DFT results

rev-vdW-DF2 gives NaCl-type LaSe a density of states within about 0.2 eV of the Fermi level of 0.532 states/eV per atom and a mean Fermi velocity of 8.047 10⁵ m/s.
MS2 gives the zirconium tantalum carbide ZrTaC2 [R-3m, #166] a density of states within about 0.2 eV of the Fermi level of 0.275 states/eV per atom and a mean Fermi velocity of 7.512 10⁵ m/s.
LDA predicts that AlB2-type YB2 [P6/mmm, #191] has a density of states within about 0.2 eV of the Fermi level of 0.334 states/eV per atom and a mean Fermi velocity of 5.896 10⁵ m/s.
rev-vdW-DF2 predicts that NbMoS2Se2 [P-6m2, #187] has a density of states within about 0.2 eV of the Fermi level of 0.514 states/eV per atom.
PBEsol gives Mg2AuIn intermetallic [Pmm2, #25] (+2% biaxial strain in the (010) plane) a density of states within about 0.2 eV of the Fermi level of 0.347 states/eV per atom and a mean Fermi velocity of 9.936 10⁵ m/s.
vdW-DF predicts that IrAgGa6 intermetallic [P-6m2, #187] (at 4 GPa) has a density of states within about 0.2 eV of the Fermi level of 0.385 states/eV per atom.
PBEsol predicts that rutile TaO2 [P42/mnm, #136] (+0.75% shear strain between [001] and [100]) has a density of states within about 0.2 eV of the Fermi level of 0.396 states/eV per atom, an energy relative to the unstrained cell of 0.211 meV/atom and a shear stress of 0.772 GPa.
r2SCAN predicts that IrPtCoAl3 intermetallic [P4mm, #99] (+1.6% uniaxial strain along [100]) has a density of states within about 0.2 eV of the Fermi level of 0.386 states/eV per atom.
AM05 predicts that W3Ag intermetallic [P2/m, #10] has a density of states within about 0.2 eV of the Fermi level of 0.699 states/eV per atom.
PBE predicts that the iron sulfide Fe2S3 [R-3c, #167] (+0.8% biaxial strain in the (0001) plane) (remark: doubtful) has a density of states within about 0.2 eV of the Fermi level of 0.376 states/eV per atom.
AM05 gives RuSi2 [Fm-3m] a density of states within about 0.2 eV of the Fermi level of 0.728 states/eV per atom and a mean Fermi velocity of 5.700 10⁵ m/s.
PBEsol predicts that Ta4VN5 [P-6m2] has a density of states within about 0.2 eV of the Fermi level of 0.059 states/eV per atom.
PBE gives the bismuth cobalt indium nitride BiCo6InN2 [P4/mmm, #123] a density of states within about 0.2 eV of the Fermi level of 0.715 states/eV per atom, a spin polarisation near the Fermi level of -60.56 % and a largest spin moment on one atom of 1.045 μB.
PBE predicts that Mn3GeC [Pm-3m] has a density of states within about 0.2 eV of the Fermi level of 0.681 states/eV per atom, a spin polarisation near the Fermi level of -35.62 % and a largest spin moment on one atom of 1.026 μB.
PBE gives the zirconium nitride ZrN [P63/mmc, #194] (started as P63/mmc) a density of states within about 0.2 eV of the Fermi level of 0.271 states/eV per atom and an energy relative to the rocksalt structure of 47.43 meV/atom.
BLYP predicts that the copper gold oxide CuAuO2 [R-3m, #166] (remark: doubtful: the run may have ended in a false, metastable or unconverged electronic or spin state) has a density of states within about 0.2 eV of the Fermi level of 0.961 states/eV per atom, a mean Fermi velocity of 2.577 10⁵ m/s and a largest spin moment on one atom of 0.000 μB.
PBE gives CeMg2Si2-type BaPd2As2 a density of states within about 0.2 eV of the Fermi level of 0.406 states/eV per atom.
AM05 predicts that the zirconium tantalum nitride Zr2Ta3N5 [I4/mmm, #139] has a density of states within about 0.2 eV of the Fermi level of 0.350 states/eV per atom.
SCAN predicts that Ga5PSb4 [R3m] (on the lattice of In5PSb4) (remark: doubtful) has a density of states within about 0.2 eV of the Fermi level of 0.090 states/eV per atom.
LDA+SOC predicts that rock-salt InN [Fm-3m] (+0.8% biaxial strain in the (001) plane) (remark: doubtful) has a density of states within about 0.2 eV of the Fermi level of 0.014 states/eV per atom.
LDA gives RuAuAg2 intermetallic [Pmm2, #25] a density of states within about 0.2 eV of the Fermi level of 0.738 states/eV per atom and a mean Fermi velocity of 3.528 10⁵ m/s.
PBEsol predicts that Ni5Ge2Al3 [P4/mmm] has a density of states within about 0.2 eV of the Fermi level of 0.425 states/eV per atom.
LDA (VWN) gives AgIn intermetallic [P-6m2, #187] a density of states within about 0.2 eV of the Fermi level of 0.288 states/eV per atom and a mean Fermi velocity of 11.17 10⁵ m/s.
LDA predicts that hcp Fe (+1.12% shear strain between [1-100] and [11-20]) has a density of states within about 0.2 eV of the Fermi level of 1.134 states/eV per atom, a mean Fermi velocity of 3.963 10⁵ m/s, an energy relative to the unstrained cell of 0.811 meV/atom and a shear stress of 2.427 GPa.
PBE gives Pt3Cu intermetallic [Pmmm, #47] (-2.4% uniaxial strain along [001]) a density of states within about 0.2 eV of the Fermi level of 1.309 states/eV per atom, a mean Fermi velocity of 2.764 10⁵ m/s and an energy relative to the unstrained cell of 6.384 meV/atom.
PBEsol predicts that a sheet of TaWS4 (+0.75% uniaxial strain in its plane, at right angles to a shortest lattice vector) has a density of states within about 0.2 eV of the Fermi level of 0.405 states/eV per atom, an energy relative to the unstrained cell of 0.602 meV/atom and a uniaxial stress, positive in tension of 0.936 N/m.
PBEsol+D3(BJ) predicts that LaAg2 [Imma] (+2% biaxial strain in the (010) plane) has a density of states within about 0.2 eV of the Fermi level of 0.871 states/eV per atom.
r2SCAN predicts that ZrNb2CN2 [P-3m1] has a density of states within about 0.2 eV of the Fermi level of 0.366 states/eV per atom.
r2SCAN gives Sr2HfNbO6 [I4/m] (-1.5% biaxial strain in the (100) plane) a density of states within about 0.2 eV of the Fermi level of 0.246 states/eV per atom, an energy relative to the unstrained cell of 6.732 meV/atom and a mean in-plane stress, positive in tension of -5.335 GPa.
PBEsol gives the cobalt nickel germanide Co4NiGe [P-6m2, #187] a density of states within about 0.2 eV of the Fermi level of 1.329 states/eV per atom, a spin polarisation near the Fermi level of -59.55 % and a largest spin moment on one atom of 1.494 μB.
r2SCAN+rVV10 gives LaInSb [I41md] (on the lattice of LaInBi) a density of states within about 0.2 eV of the Fermi level of 0.398 states/eV per atom.
LDA gives Sb [Pm-3m] a density of states within about 0.2 eV of the Fermi level of 0.472 states/eV per atom and a mean Fermi velocity of 16.28 10⁵ m/s.